Within mBJ, CdRb$_{4}$SiSnZn (space group Cm) is found to have a calculated E$_{g}$ of 0.77 eV.
C$_{4}$H$_{5}$BrClN$_{3}$ (space group P$\bar{1}$) (at 1 GPa) was studied in rVV10 (remark: without LO-TO splitting), where its top zone-centre optical mode equals 3395 cm-1.
Within DFT-r2SCAN, Pb$_{4}$PdPt (space group P4/mmm) is found to have a density of states within about 0.2 eV of the Fermi energy of 0.496 states/eV per atom.
Li$_{5}$Sc$_{4}$Zr (space group P4/mmm) was studied in DFT-r2SCAN, where its formation enthalpy equals 0.26 eV atom⁻¹.
Within revM11, BaBrO$_{6}$Rh (space group P312) is found to have a calculated E$_{g}$ of 7.49 eV.
AgC$_{2}$Rb (space group P4$_{2}$/mmc) (constrained to the CsAgC$_{2}$ lattice) was studied in DFT (LDA) (remark: doubtful: it relaxed to a cell whose proportions differ from the given one's by over 8%), where its electron band mass equals 0.41 mₑ.
Within DFT-HSE06, AlGaSb$_{2}$ (space group P3m1) is found to have an electron band mass of 0.11 mₑ.
Within DFT-r2SCAN, I$_{6}$InK$_{2}$Sb (space group R3) is found to have a cell volume per atom of 46.2 Å³/atom.
LuNiRh$_{2}$ (space group P4/mmm) (constrained to the LuPt$_{2}$Ni lattice) was studied in WC, where its calculated E$_{g}$ equals 0.00 eV.
Hf$_{3}$Ru$_{4}$Zr (space group C2/m) was studied in DFT-r2SCAN, where its density equals 12.62 g cm⁻³, its average nearest-neighbour interatomic distance equals 2.795 angstrom, its lattice parameter along the a axis equals 9.157 angstrom, its unit-cell edge length b equals 6.471 angstrom, its unit-cell edge length c equals 10.24 angstrom and its angle between the a and c axes of the conventional cell equals 116.6 °.
Within DFT-HSE06, C$_{6}$GeSi$_{5}$ (space group P3m1) is found to have a density of states within about 0.4 eV of the Fermi energy of 0.086 states/eV per atom.
Within rSCAN, Cd3SnTe4 (space group Pm-3m) (+1.5% shear strain between [110] and [001]) is found to have a density of states within about 0.2 eV of the Fermi energy of 0.176 states/eV per atom, an E$_{strain}$ of 0.430 meV per atom and a σ$_{shear}$ of 0.318 GPa.
Ru$_{3}$Ta (space group Pm$\bar{3}$m) was studied in GW (G0W0 from PBEsol), where its density of states within about 0.2 eV of the Fermi energy equals 1.079 states/eV per atom and its Fermi velocity averaged over the Fermi surface equals 4.744 10⁵ m/s.
Within DFT-PBEsol, AuK$_{3}$Sn$_{4}$ (space group Pmmn) (at 1 GPa) (remark: doubtful) is found to have an orientationally averaged effective hole mass (harmonic average) of 0.210 mₑ.
Within DFT-HSE06, Cu$_{2}$MnPt (space group P4/mmm) (at 10 GPa) is found to have a density of states within about 0.2 eV of the Fermi energy of 0.152 states/eV per atom, a spin polarization near the Fermi level of -7.99 % and a max. atomic spin moment m$_{s}$ of 4.284 μ_B.
Bi$_{2}$Sb$_{4}$SeTe$_{8}$ (space group Cm) ((001) biaxial strain, ε = +2.4%) was studied in TPSSh, where its calculated E$_{g}$ equals 0.46 eV.